| Formula | Symmetry | Theory | Result |
|---|---|---|---|
| AlGa2Fe | P2/m | r2SCAN meta-GGA | mean atomic volume 15.4 A^3/atom |
| chalcopyrite-type LiPN2 | - | r2SCAN+rVV10 | modulus of rigidity (G) 107 GPa; modulus of elasticity in tension 258 GPa |